DFT-r2SCAN gives CoAl₃O₆ (#146) a formation energy of -2.80 eV/atom. DFT-HSE06 gives La₃AlO₆ (#206) a formation energy of -3.16 eV/atom. DFT-r2SCAN gives MnNi₁₅Zn₄ (#123) a formation energy of -0.12 eV/atom. r2SCAN+U predicts that Y2W2O7 (I41/a) has a formation energy of -2.94 eV/atom. DFT-r2SCAN gives Ti₃ON (#161) a formation energy of -1.95 eV/atom. DFT-r2SCAN gives FeCo₄Al (#12) a formation energy of -0.21 eV/atom. r2SCAN+D3 predicts that ZrOTe (#129) has a formation energy of -2.40 eV/atom. DFT-HSE06 predicts that Zn4Ta2O9 (P-3c1) has a formation energy of -2.17 eV/atom. DFT-r2SCAN gives NaCu4Se3 (P4/mmm) a formation energy of -0.38 eV/atom. DFT-r2SCAN gives Mg2Ir2Ge (C2/c) a formation energy of -0.47 eV/atom. DFT-r2SCAN gives Sc2RhAl (P4/mmm) a formation energy of -0.76 eV/atom. r2SCAN+U+rVV10 predicts that V₃MoO₆ (#146) has a formation energy of -2.37 eV/atom. DFT-HSE06 predicts that Ti3SnO8 (Immm) has a formation energy of -2.78 eV/atom. DFT-r2SCAN predicts that Gd₂GaAsO₇ (#74) has a formation energy of -2.67 eV/atom. r2SCAN+rVV10 predicts that Mg₃Te₂S (#9) has a formation energy of -1.21 eV/atom. r2SCAN+rVV10 gives Ce₅Sb₄As (#139) a formation energy of -1.41 eV/atom.